First-principles data

compound	space group	system	method	remark	result
rhombohedral graphite (C)	R-3m, rhombohedral	P_C, substitution level 1/50	r2SCAN	doubtful	total spin magnetic moment of the cell 0.481 Bohr magnetons; maximum local spin moment 0.042 Bohr magnetons
cubic antiperovskite Ca3GeO	Pm-3m	W substituting for Ca, 1 in 24	LDA	-	total spin magnetic moment of the cell 2.058 Bohr magnetons